{"compound": "ordered In₁.₅Al₀.₅O₃", "space_group": "R3", "method": "PBE", "crystal density [g cm⁻³]": 6.499, "⟨dNN⟩ [angstrom]": 2.015, "a-axis length [angstrom]": 5.388, "c-axis lattice parameter [angstrom]": 14.25, "average distance from the Al site to its 6 nearest neighbors [angstrom]": 1.967}
{"compound": "Y₂O₃", "space_group": "R3̄m", "method": "PBE", "crystal density [g cm⁻³]": 2.843, "⟨dNN⟩ [angstrom]": 2.055, "a-axis length [angstrom]": 6.762, "c-axis lattice parameter [angstrom]": 9.993, "average distance from the Y site to its 3 nearest neighbors [angstrom]": 2.055, "experiment": "Y2O3 (Ia-3): density 5.031 g/cm³ (theoretical density of full-dense solid)"}
{"compound": "RuNi", "space_group": "R-3m", "method": "PBEsol", "crystal density [g cm⁻³]": 11.03, "⟨dNN⟩ [angstrom]": 2.555, "a-axis length [angstrom]": 2.589, "c-axis lattice parameter [angstrom]": 12.43, "average distance from the Ni site to its 12 nearest neighbors [angstrom]": 2.572}
{"compound": "ordered CuGe₀.₅Sn₀.₅O₂", "space_group": "P4mm", "method": "rev-vdW-DF2", "crystal density [g cm⁻³]": 5.639, "⟨dNN⟩ [angstrom]": 1.995, "a-axis length [angstrom]": 3.782, "c-axis lattice parameter [angstrom]": 7.875, "average distance from the Ge site to its 4 nearest neighbors [angstrom]": 2.131}
{"compound": "domeykite (Cu₃As)", "system": "ε_[001] = -2.25%, uniaxial", "method": "LDA", "crystal density [g cm⁻³]": 8.495, "⟨dNN⟩ [angstrom]": 2.372, "shortest As–neighbor distance in the first coordination shell [angstrom]": 2.367, "distance from As to its farthest first-shell neighbor [angstrom]": 2.553, "mean lateral strain ε_lat [%]": 0.873, "experiment": "unstrained Cu3As (cubic, I-43d): density 8 g/cm³"}
{"compound": "D022 Al₃Ti", "method": "r²SCAN", "crystal density [g cm⁻³]": 3.422, "⟨dNN⟩ [angstrom]": 2.702, "a-axis length [angstrom]": 3.821, "c-axis lattice parameter [angstrom]": 8.562, "shortest interatomic distance involving Al [angstrom]": 2.702, "experiment": "density 3.371 g/cm³ (X-ray density), a = 3.85, c = 8.6 Å (Al3Ti type (DO22))"}
{"compound": "PbSiCSn", "space_group": "R3m", "method": "rev-vdW-DF2", "crystal density [g cm⁻³]": 7.609, "⟨dNN⟩ [angstrom]": 2.253, "a-axis length [angstrom]": 3.199, "c-axis lattice parameter [angstrom]": 27.03, "average first-shell bond length around the Pb site [angstrom]": 2.849}
{"compound": "BiTlTeSe", "space_group": "C2/m", "method": "PBE", "crystal density [g cm⁻³]": 7.733, "⟨dNN⟩ [angstrom]": 3.115, "a-axis length [angstrom]": 15.86, "lattice constant b [angstrom]": 4.442, "c-axis lattice parameter [angstrom]": 7.649, "∠(a, c) of the conventional cell [deg]": 98.85}